orthorhombic BeSiCO in Pmm2 by PBE+D3 (remark: doubtful: it includes the strain energy of another functional's geometry) -> total-energy difference E − E(ordered I212121) 7.038 meV/atom
tetragonal ordered CdS0.5Se0.5 in P-4m2, ordered P-4m2 structure with 33% unlike-atom pairs by SCAN (remark: doubtful: it includes the strain energy of another functional's geometry) -> total-energy difference E − E(ordered I212121) 0.590 meV/atom
monoclinic ordered Si0.5Ge0.5 in Cm by PET-OMAD-S (machine-learned potential) -> total-energy difference E − E(ordered I212121) 0.229 meV/atom
orthorhombic GaCuSTe in Pmm2 by PET-MAD-S 1.6 (machine-learned potential) -> total-energy difference E − E(ordered I212121) 8.329 meV/atom
triclinic GeSSe in P1 by r2SCAN (remark: doubtful: it includes the strain energy of another functional's geometry) -> total-energy difference E − E(ordered I212121) 0.860 meV/atom
triclinic GaAgSSe in P1, ordered P1 structure with 67% unlike-atom pairs by AM05 (remark: doubtful: it includes the strain energy of another functional's geometry) -> total-energy difference E − E(ordered I212121) -1.552 meV/atom